First-principles data

Mg₃PH₃ [Pm-3m] by DFT (LDA) -> lowest q = 0 optical phonon frequency ν_opt (minus sign if imaginary) -232.3 cm-1
PtNi₃ [P2/m] by DFT-PBE -> ΔHf 0.05 eV per atom
A15 vanadium-gallium [Pm-3n], applied [001]–[110] shear of +3.6% by SevenNet-0 (machine-learned potential) -> E(ε) − E(0) 2.598 meV per atom, shear stress component 1.693 GPa
AlB₂N₃ [Imm2] by WC -> electron band mass 0.40 mₑ
Ba₂ZrTiO₆ [Fm-3m] by DFT (LDA) -> lattice constant a 8.090 angstrom, D_calc 6.394 g cm⁻³, mean nearest-neighbour distance 2.154 angstrom, shortest center-to-vertex distance in the O coordination polyhedron 1.963 angstrom, largest O–ligand distance in the first coordination shell 2.082 angstrom
FeCoPtNi [Pmmm] by PET-OMat-S (machine-learned potential) -> G_VRH 96.55 GPa, modulus of elasticity (Hill average) 245.4 GPa
Li5AgCl6 [P-3m1], -4.5% uniaxial strain along [1-100], other dimensions held by PET-MAD-S 1.6 (machine-learned potential) -> E(ε) − E(0) 7.467 meV per atom, longitudinal stress in uniaxial tension (+) or compression (−) -3.184 GPa
VMoCo₂Si₂ [P-4m2], pressurized to 1.5 GPa by DFT-PBE -> mean atomic volume 13.6 Å3/atom
alpha-sodium disulfide by DFT-PBE -> D_calc 1.999 g cm⁻³, mean nearest-neighbour distance 2.523 angstrom, lattice constant a 7.671 angstrom, c 5.383 angstrom, minimum distance from Na to any other atom 2.860 angstrom [lab value: density = 2.01 g/cm³ (α, Na2O2 type), a = 7.629, c = 5.394 Å (α, Na2O2 type, X-ray diffraction)]
Ag₃Cu₃Sb₂ [Pmm2] by PET-OMat-S (machine-learned potential) -> lowest q = 0 optical phonon frequency ν_opt (minus sign if imaginary) 17.28 cm-1
SnHgSeTe, sheet, strained +0.75% along both in-plane axes by DFT-PBE (remark: doubtful) -> electron affinity 4.52 eV
GaAlN2 [R3m], on the lattice of InAlN2 by DFT-PBEsol -> calculated direct gap Eg,dir 1.713 eV